formula & system & method & remark & result \\
\hline
amorphous SiO2 with 2.1 OSiMe3 and 2.1 OH per nm² & band of the Si-O stretch of OH bonded to Si (mixed with the bend of OH bonded to Si; motion of the slab's own bonds; one mode per cell), 1.5 nm² cell & r2SCAN+rVV10 & one small patch, and a learned potential made the glass & average interatomic distance in the bonds that stretch 1.623 Å; longitudinal Cartesian force constant between the bonded atoms 27.2 eV/Å²; contrib. of named motion to band 61 % \\
otherwise H-covered Si(110) & band of the Ge-H stretch of GeH bonded to Ge and two Si (one mode per cell) at the reacting site after the step SiH4(g) → SiH3* + H* (at two bonded surface atoms (bare Ge and bare Ge)), 1.3 nm² cell & r2SCAN+rVV10 & the product may have lower forms & average interatomic distance in the bonds that stretch 1.542 Å; longitudinal Cartesian force constant between the bonded atoms 14.8 eV/Å² \\